DFT results

1. Pb2PdCl6 in P21/c: r2SCAN+rVV10 number of 6s electrons per lead atom in filled states 2.0, occupied Pb 6s band centre relative to the VBM -6.56 eV, number of 6p electrons per lead atom in filled states 1.2, number of 4d electrons per palladium atom in filled states 8.8, occupied Pd 4d band centre relative to the VBM -1.89 eV, number of 3p electrons per chlorine atom in filled states 5.4
2. La2Mg16Sn in R3m: r2SCAN meta-GGA D(EF) 0.31 per eV per atom
3. MgAl3SiO6(BO3) in Pnma: r2SCAN meta-GGA number of 3p electrons per aluminum atom in filled states 0.7, occupied Al 3p band centre relative to the VBM -3.98 eV, number of 3p electrons per silicon atom in filled states 0.9, occupied Si 3p band centre relative to the VBM -4.13 eV, number of 2p electrons per boron atom in filled states 1.1, occupied B 2p band centre relative to the VBM -4.91 eV
4. AgSn in P63/mmc: r2SCAN meta-GGA calculated band-gap energy (incl. SOC) 0.00 eV